Formula & Symmetry & Method & Remark & Mixing energy relative to LaPb$_{3}$ and LaBi$_{3}$ in the Pm$\bar{3}$m structure [meV atom⁻¹] \\
\hline
LaBiPb2 & P4/mmm & MACE-MPA-0 (machine-learned potential) & doubtful: the cell and its end members may not have kept one structure & -8.103 \\